DFT results

lanthanum cobalt nickel arsenide (LaCoNiAs2) in P4/nmm, no. 129 / DFT-r2SCAN / volumetric mass density 8.05 g/cm^3 / energy relative to competing phases 39 meV per atom / cohesion energy 4.64 eV atom⁻¹ / electronic DOS g(EF) 0.50 per eV per atom
eta-carbide W3Mn3C / DFT-r2SCAN / volumetric mass density 13.54 g/cm^3 / energy relative to competing phases 68 meV per atom / cohesion energy 5.87 eV atom⁻¹ / electronic DOS g(EF) 0.41 per eV per atom
rubidium cobalt hydride (RbCoH3) in P63/mmc, no. 194 / DFT-r2SCAN / volumetric mass density 3.59 g/cm^3 / energy relative to competing phases -14 meV per atom / cohesion energy 2.72 eV atom⁻¹ / electronic DOS g(EF) 0.05 per eV per atom
NaRh(SO4)2 in C2/m, no. 12 / r2SCAN+rVV10 / volumetric mass density 3.74 g/cm^3 / energy relative to competing phases -18 meV per atom / cohesion energy 4.49 eV atom⁻¹
Mn-Pd-Zn compound MnPd3Zn12 in P4/mmm, no. 123 / DFT-PBEsol / volumetric mass density 8.90 g/cm^3 / energy relative to competing phases 35 meV per atom / electronic DOS g(EF) 0.33 per eV per atom
Li2Cr2O7 in C2/c / DFT-r2SCAN / volumetric mass density 2.68 g/cm^3 / energy relative to competing phases -7 meV per atom / cohesion energy 4.71 eV atom⁻¹
Y-Pd-In compound YPd2In in Fm-3m, no. 225 / r2SCAN+rVV10 / volumetric mass density 9.12 g/cm^3 / cohesion energy 4.84 eV atom⁻¹ / electronic DOS g(EF) 0.474 per eV per atom
Ti3ON in R3c / DFT-r2SCAN / volumetric mass density 5.19 g/cm^3 / energy relative to competing phases 51 meV per atom / cohesion energy 6.28 eV atom⁻¹ / electronic DOS g(EF) 0.58 per eV per atom